Sc$_2$Te$_3$ (space group R$\bar{3}$c, rhombohedral) by r²SCAN -> E$_{form}$ -1.42 eV per atom